Computed values

When a metal with a share of the trapped electrons at interstitial H (charge -1; with two electrons trapped on metals) in InGaZnO4 in the amorphous phase is calculated with r2SCAN (remark: such values missed their lab check; a learned potential made the glass; some sites may ionize in a larger cell; some sites include a lasting rearrangement of the glass; most sites are probably less stable than at charge +1), the size of the quadrupole coupling C_Q of ⁷¹Ga (mean over 18 sites where that is Ga) is 19.6 MHz, the size of the quadrupole coupling C_Q of ⁷¹Ga (lowest of 18 sites where that is Ga) is 6.8 MHz, the size of the quadrupole coupling C_Q of ⁷¹Ga (highest of 18 sites where that is Ga) is 35.2 MHz and the scatter (1σ) of the size of the quadrupole coupling C_Q of ⁷¹Ga (over 18 sites where that is Ga) is 6.7 MHz.